triclinic C8H9N3O2Se2 (space group P-1, triclinic) by DFT (LDA) -> calculated bandgap 2.2 eV
Ti3AlC2 MAX phase, -2% isotropic strain within the (11-20) plane by hybrid DFT (HSE06) -> calculated bandgap 0.0 eV [measured: unstrained Ti3AlC2 (MAX phase, P63/mmc): band gap = 0 eV (a metal, no gap)]
orthorhombic Mg2Hg2S3Se (space group Cmm2, orthorhombic), same cell size and shape as Mg2Cd2S3Se by DFT-PBEsol -> Hill shear modulus 15.23 GPa, Young's modulus (Voigt–Reuss–Hill average) 42.08 GPa, Voigt-Reuss-Hill Poisson ratio ν_VRH 0.382, longitudinal wave velocity of the polycrystalline aggregate 3.876 km/s, transverse sound velocity vt of the polycrystalline aggregate 1.694 km/s
RbPbCl3 (space group R-3), +1.6% biaxial strain in the (11-20) plane by ωB97X -> calculated bandgap 9.0 eV